Computed values

- one NH3 molecule on free-standing monolayer h-BN with a 13-atom hole (the three rings about one B) whose 9 rim atoms each carry one H, in its physisorption well: HSE06-D3(BJ) on r2SCAN+rVV10 geometries calculated Γ–Γ electronic gap with 92 membrane atoms per supercell 5.44 eV